Q: What does OFR2 give for a substitutional Ga impurity at the Ge site (Ga_{Ge}) (next to 2 Ni and 1 Pt) in Zr₂PtNiGe₄ [Pm] (1 in 16) (remark: doubtful: it includes the strain energy of another functional's geometry)?
A: The substitution energy is -0.19 eV.

Task: estimate the r2SCAN+D4 result for K₂Li₃Br₅ [C2/m].
Answer: energy of formation -1.97 eV per atom

Q: What does r2SCAN+SOC give for the (010) surface of Ba4Sr3Ca2 [C2/m] (10.0 Å film) (remark: doubtful: it includes the strain energy of another functional's geometry)?
A: The surface energy is 0.37 J/m².

Task: estimate the DFT (PBEsol) result for CdHg2S3 [Cmc21].
Answer: volume 25.3 Å³ per atom

Task: estimate the r2SCAN+rVV10 result for the (010) surface of CaNi2P4 [Fddd] (11.5 Å film).
Answer: surface energy 1.28 J/m²

Task: estimate the DFT-LDA result for Sc₂VInN [P4/mmm].
Answer: density of states within about 0.4 eV of the Fermi level 0.679 states/eV per atom, spin polarisation near the Fermi level -8.66 % and largest spin moment on one atom 0.984 μB

Task: estimate the PET-OMat-S (machine-learned potential) result for neutral Br on the Os site (Br_{Os}) in antifluorite K₂OsBr₆ (36-atom cell, from the pure elements) (remark: doubtful: the cell's symmetry or starting geometry may have kept it from a lower structure).
Answer: defect formation energy 2.69 eV

Task: estimate the HISS+SOC result for TiTa₂Mo(010) [Immm] (9.2 Å film) (remark: doubtful: it includes the strain energy of another functional's geometry).
Answer: surface energy 2.60 J/m²

Q: What does DFT (r2SCAN) give for a substitutional Ga impurity at the Si site (Ga_{Si}) in CrB-type ZrSi (1 in 12)?
A: The substitution energy is 0.26 eV.

Task: estimate the HISS+SOC result for perovskite SrHfS₃(100) (14.1 Å film).
Answer: ionization potential 7.09 eV

Task: estimate the vdW-DF-cx result for the (001) surface of Ti2Au [I4/mmm] (5.6 Å film).
Answer: work function 4.16 eV

Q: What does hybrid DFT (HSE06) give for RhCu₄Zn₅ [P4/mmm] (remark: doubtful: it includes the strain energy of another functional's geometry)?
A: The energy of formation is -0.21 eV per atom.

Q: What does DFT (PBEsol) give for PtNi₂ [I4₁/amd]?
A: The lattice constant a is 3.631 Å, the lattice constant c is 21.97 Å, the density is 14.33 g/cm³, the mean distance to the nearest neighbour is 2.538 Å and the shortest distance between two atoms is 2.533 Å.

Task: estimate the hybrid DFT (HSE06) result for TlIn₂WO₃F₃ [R3].
Answer: onset of strong absorption (10 per μm) 3.643 eV, reflectance at 589 nm 13.55 %, refractive index at 589 nm 2.165, extinction coefficient at 589 nm 0.000, refractive index at 193 nm 1.768 and extinction coefficient at 193 nm 1.179

Task: estimate the OFR2 result for the neutral Li vacancy (V_{Li}) (site 2 of 2) in Li₂CuAs [P-3m1] (32-atom cell, from the pure elements) (remark: doubtful: it includes the strain energy of another functional's geometry).
Answer: defect formation energy 0.81 eV

Q: What does DFT (PBEsol) give for K2LiAlH6 [Fm-3m]?
A: The calculated widest gap near the Fermi level is 2.338 eV and the calculated gap between filled and empty levels is 2.338 eV.

Task: estimate the DFT (r2SCAN) result for a substitutional Cu impurity at the Mg site (Cu_{Mg}) in MgAgCl₃ [P-31m] (1 in 6).
Answer: lattice constant a 6.606 Å, lattice constant c 6.085 Å, mean distance from the doped site to its 6 nearest neighbours 2.465 Å and change in volume per atom -0.642 %

Q: What does hybrid DFT (HSE06) give for a substitutional Cl impurity at the O site (Cl_{O}) (site 1 of 2) in ferroelectric CsH₂AsO₄ (1 in 16)?
A: The calculated widest gap near the Fermi level is 2.302 eV, the calculated gap between filled and empty levels is 1.910 eV, the net spin moment of the cell is 1 μB and the largest spin moment on one atom is 0.171 μB.

Q: What does PET-OMat-S (machine-learned potential) give for Ag₃Zn₃Al [P6₃/m]?
A: The lowest optical phonon at the zone centre (negative if imaginary) is 44.96 cm⁻¹.

Task: estimate the DFT (r2SCAN) result for a neutral Mg-on-Si antisite in Mg2Si [Fm-3m] (48-atom cell, Si-rich).
Answer: defect formation energy 3.55 eV

Task: estimate the DFT-LDA result for Nb₂V₃Ru [Cmmm].
Answer: density of states within about 0.4 eV of the Fermi level 0.979 states/eV per atom

Task: estimate the DFT (PBEsol) result for PdZn₈ [I4/mmm].
Answer: elastic constant C33 141.5 GPa, elastic constant C44 33.05 GPa, Poisson's ratio (Hill average) 0.372, longitudinal speed of sound in a polycrystal 4.221 km/s, transverse speed of sound in a polycrystal 1.903 km/s and elastic Debye temperature 266.9 K

Task: estimate the hybrid DFT (HSE06) result for Ca₂ZnO₃(010) [Immm] (14.0 Å film).
Answer: calculated smallest direct gap 3.988 eV

Q: What does EAM (force field) give for Co₂PtNi [I4/mmm]?
A: The elastic constant C44 is 92.00 GPa, the Poisson's ratio (Hill average) is 0.366, the longitudinal speed of sound in a polycrystal is 4.560 km/s, the transverse speed of sound in a polycrystal is 2.099 km/s and the elastic Debye temperature is 309.7 K.